Computed values

Q: What does r2SCAN+rVV10 give for the (110) surface of Ag2MgGeS4 (space group I-4)?
A: The surface energy is 0.76 J/m2.

Task: estimate the r²SCAN result for the (001) face of Hg5Ga2Se8 (space group I-4m2).
Answer: surface energy 0.20 J/m2

Q: What does r²SCAN give for the (10-10) face of Mn3Fe3BP2 (space group P-62m)?
A: The surface energy is 1.88 J/m2.

Task: estimate the r²SCAN result for the (211) face of Ca2GaPN4 (space group I-4) (remark: may be polar).
Answer: surface energy 1.56 J/m2

Q: What does r²SCAN give for the (201) face of TiB (space group Pnma)?
A: The surface energy is 3.28 J/m2.

Q: What does GGA-PBEsol give for the (210) surface of NaReO3 (space group Pm-3m)?
A: The surface energy is 1.27 J/m2.

Task: estimate the r2SCAN+rVV10 result for the (100) surface of BaLa2O4 (space group Fd-3m) (remark: may be polar).
Answer: surface energy 1.17 J/m2

Task: estimate the r2SCAN+rVV10 result for the (301) face of BaIr4Bi12 (space group Im-3).
Answer: surface energy 0.97 J/m2

Q: What does r²SCAN give for the (0001) face of Ra2Zr6N9 (space group P-31m)?
A: The surface energy is 0.20 J/m2.

Task: estimate the r2SCAN+rVV10 result for the (22-3) face of CuInTeS (space group Cc).
Answer: surface energy 0.56 J/m2

Task: estimate the r²SCAN result for the (10-10) face of Sm2TaC2N (space group P-3m1).
Answer: surface energy 1.26 J/m2

Q: What does r²SCAN give for the (102) face of NaGdSi2N4 (space group I-4)?
A: The surface energy is 1.84 J/m2.